Calculated properties

## osmium(0001)/TiO2-ended strontium titanate (001) stack
r2SCAN+rVV10 with HSE06 band edges results
electron barrier: 0.42 eV

## ruthenium diboride (110) (Pmmn)/K2HgO2(001) (I4/mmm) contact
r2SCAN+rVV10 with HSE06 band edges results
remark: this method failed a lab check: a barrier's change between two metals on one substrate
electron barrier: 2.57 eV
hole barrier: 0.71 eV

## TiNi2Ga/SiGe(001) contact
r2SCAN with HSE06 band edges results
remark: this method failed its lab check
electron barrier: 0.48 eV
hole barrier: 0.56 eV

## ScSi on InAlAs2(001)
r2SCAN with HSE06 band edges results
remark: this method failed a lab check: a barrier's change between two contacts on one III–V crystal; this method failed a lab check: a barrier's change between two nitrides or other such compounds on Si or Ge
electron barrier: 0.27 eV
hole barrier: 1.09 eV

## cobalt distannide (101) (I4/mcm)/ZnPtF6(01-12) (R-3) contact
r2SCAN+rVV10 with HSE06 band edges results
remark: this method failed a lab check: a barrier's change between two metals on one substrate
electron barrier: 0.68 eV
hole barrier: 3.58 eV

## Ti3Ir/F-terminated diamond(001) contact
r2SCAN with HSE06 band edges results
remark: this method failed its lab check
electron barrier: 0.31 eV
hole barrier: 4.99 eV

## Cu(001) on HfSiO4(101) (zircon structure)
r2SCAN+rVV10 with HSE06 band edges results
electron barrier: 3.51 eV

## MgAu/gallium arsenide (001) contact
r2SCAN with HSE06 band edges results
remark: this method failed its lab check
electron barrier: 0.59 eV
hole barrier: 0.63 eV

## Pt2Sn3/O-terminated diamond(111) contact
r2SCAN with HSE06 band edges results
remark: this method failed its lab check
electron barrier: 4.14 eV
hole barrier: 1.16 eV

## SrPd2(110) (Fd-3m)/ScPtSb(110) (F-43m) contact
r2SCAN+rVV10 with HSE06 band edges results
remark: this method failed a lab check: a barrier's change between two metals on one substrate
electron barrier: 0.93 eV
hole barrier: -0.15 eV

## dinickel boride (101) (I4/mcm)/lanthanum oxide (0001) (P-3m1) contact
r2SCAN+rVV10 with HSE06 band edges results
remark: this method failed a lab check: a barrier's change between two metals on one substrate
electron barrier: 2.41 eV
hole barrier: 2.87 eV

## ZrMo2(100) (Fd-3m)/strontium orthotitanate (001) (I4/mmm) contact
r2SCAN+rVV10 with HSE06 band edges results
remark: this method failed a lab check: a barrier's change between two metals on one substrate
electron barrier: 0.23 eV
hole barrier: 3.30 eV

## ruthenium dioxide/β-Ga2O3(010) contact
r2SCAN with HSE06 band edges results
remark: this method failed its lab check
electron barrier: 1.48 eV
hole barrier: 2.70 eV

## Mo(110) on Al2O3(01−12) (corundum structure)
r2SCAN+rVV10 with HSE06 band edges results
electron barrier: 3.68 eV

## barium(110)/calcium fluoride (111) stack
r2SCAN+rVV10 with HSE06 band edges results
electron barrier: 1.49 eV

## Nb2AlC/InGaAs2(001) contact
r2SCAN with HSE06 band edges results
remark: this method failed its lab check
electron barrier: -0.23 eV
hole barrier: 0.75 eV

## ScPt3(111) (Pm-3m)/SrCaSi(001) (Pnma) contact
r2SCAN+rVV10 with HSE06 band edges results
remark: this method failed a lab check: a barrier's change between two metals on one substrate
electron barrier: 0.42 eV
hole barrier: 0.42 eV

## SrGa4(112) (I4/mmm)/InGaAs2(100) (P-4m2) [zincblende (110)] contact
r2SCAN+rVV10 with HSE06 band edges results
remark: this method failed a lab check: a barrier's change between two metals on one substrate
electron barrier: 0.20 eV
hole barrier: 0.36 eV

## Fd-3m HfW2(100) on Fm-3m MgS(100)
r2SCAN+rVV10 with HSE06 band edges results
remark: this method failed a lab check: a barrier's change between two metals on one substrate
electron barrier: 0.99 eV
hole barrier: 2.85 eV

## Sc3CoC4 on InAlAs2(110)
r2SCAN with HSE06 band edges results
remark: this method failed its lab check
electron barrier: 0.51 eV
hole barrier: 0.85 eV

## YRh5 on 4H-SiC(000-1)
r2SCAN with HSE06 band edges results
remark: this method failed its lab check
electron barrier: 1.00 eV
hole barrier: 2.13 eV

## cobalt aluminide (110)/lanthanum aluminate (11−20) stack
r2SCAN+rVV10 with HSE06 band edges results
electron barrier: 1.57 eV

## titanium digermanide/zinc selenide (001) contact
r2SCAN with HSE06 band edges results
remark: this method failed a lab check: a barrier's change between two contacts on one III–V crystal; this method failed a lab check: a barrier's change between two nitrides or other such compounds on Si or Ge
electron barrier: 0.63 eV
hole barrier: 1.66 eV

## platinum dialuminide/AlGaAs2(110) contact
r2SCAN with HSE06 band edges results
remark: this method failed its lab check
electron barrier: 0.90 eV
hole barrier: 0.84 eV